DFT results

Compound & System & Functional & Remark & Doping-induced conduction band edge shift (aligned at the host cores) [eV] & CBM spectral weight [%] & Ce contribution to the conduction band minimum [%] & Minority-minus-majority spin splitting of the conduction band minimum (CBM) [eV] \\
\hline
heavily cerium-doped β-Ga2O3 (C2/m) with dopants occupying 8.33% of the gallium sites (3.2×10²¹ atoms/cm³) & neutral dopant in a periodic supercell, site coordinated by 6 O, undoped r2SCAN lattice parameters, without SOC & TASK on r2SCAN geometries & not checked against measurements; dopant states pin the Fermi level, so the carrier count is an estimate & 0.257 & 79 & 2.5 & 0.026 \\